ordered Sr1.25Ca0.75Si in Pm; r²SCAN; valence-band separation Ev1 − Ev2 0.02 eV
Rb2PdP2 in Cmcm; r2SCAN+rVV10; valence-band separation Ev1 − Ev2 0.40 eV